DFT results

Q: What does PBE give for Al2Pt3Ba (P6/mmm)?
A: The density is 11.09 g/cm³, the energy above competing phases is -1 meV/atom, the cohesive energy is 5.18 eV/atom and the states at Fermi level is 0.38 per eV per atom.

Task: estimate the r2SCAN+rVV10 result for Hg2AgCsI6 (P21).
Answer: volume 40.4 Å³ per atom

Task: estimate the r²SCAN result for Cs3Au3Sb2 (Cmcm).
Answer: volume 40.5 Å³ per atom

Task: estimate the r²SCAN result for FeMn2B2 (P4/mbm).
Answer: net magnetic moment 1.31 μB per atom